DFT results

Formula & Symmetry & Theory & Result \\
\hline
BaZn$_2$(SeO$_3$)$_2$Cl$_2$ & R$\bar{3}$m, #166 & r2SCAN meta-GGA & magnitude of the Zn quadrupole coupling constant 1.53 MHz; highest nuclear quadrupole resonance frequency of zinc 0.460 MHz; Se-site V$_{zz}$ -34.5 ×10²¹ V/m²; asymmetry parameter η of the Se EFG tensor 0.00; Cl-site V$_{zz}$ 12.1 ×10²¹ V/m²; asymmetry parameter η of the Cl EFG tensor 0.00 \\
SrCa2MnCl8 & P2/m & r²SCAN+U+rVV10 & magnitude of the Ca quadrupole coupling constant 0.634 MHz; highest nuclear quadrupole resonance frequency of calcium 0.124 MHz; Mn-site V$_{zz}$ 1.44 ×10²¹ V/m²; asymmetry parameter η of the Mn EFG tensor 0.07; magnitude of the Mn quadrupole coupling constant 11.5 MHz; highest nuclear quadrupole resonance frequency of manganese 3.43 MHz \\
CaLaCuS$_3$ & Pnma, #62 & r2SCAN meta-GGA & magnitude of the La quadrupole coupling constant 24.3 MHz; highest nuclear quadrupole resonance frequency of lanthanum 4.94 MHz; Cu-site V$_{zz}$ 1.56 ×10²¹ V/m²; asymmetry parameter η of the Cu EFG tensor 0.23; magnitude of the Cu quadrupole coupling constant 8.27 MHz; highest nuclear quadrupole resonance frequency of copper 4.17 MHz \\
Ba$_2$GeTe$_5$ & Cm, #8 & r²SCAN+rVV10 & magnitude of the Ge quadrupole coupling constant 36.1 MHz; highest nuclear quadrupole resonance frequency of germanium 5.96 MHz \\